First-principles data

With DFT (r2SCAN), we obtain for Ir_Pt (4-fold site) in tetragonal Ba2Pt3AuGa4 (space group #115) (site fraction 1/12) a density of states within about 0.4 eV of the Fermi energy of 0.518 states/eV per atom.